{"formula": "amorphous InGaZnO4 of low density (4.75 g/cm³)", "case": "O atom (bonded to 2 Ga and 1 Zn; 2.71 Å from the defect) at an O vacancy holding one H (charge -1; as H on metal; the missing O was bonded to 1 In, 1 Ga and 1 Zn; nearest metals Zn at 1.6 Å, Ga at 2.0 Å, In at 2.5 Å, Ga at 3.2 Å and Zn at 3.7 Å)", "xc": "LAK on r2SCAN geometries", "remark": "such values missed their lab check; a learned potential made the glass; metals trap two of the electrons, and in HSE06 such forms are almost never as stable as charge +1", "oxygen-17 quadrupolar coupling C_Q [MHz]": 5.13}